Simulation summary

Within PET-OMat-S (machine-learned potential), Pd3CoLa4Ge4N4 (I-42m, #121) is found to have a transverse acoustic velocity vT in polycrystalline form of 2.592 km/s and a Debye temperature from elastic wave velocities of 333.4 K.
Within HSE, In on the Fe site in FeCo2Si (Fm-3m, #225) (sublattice concentration 1/8) is found to have an electronic DOS in a window of about ±0.4 eV centered on the Fermi energy of 0.119 states/eV per atom, a spin polarization P close to the Fermi level of 95.17 %, a net spin magnetisation per cell of 43 Bohr magnetons and a maximum local spin moment of 3.292 Bohr magnetons.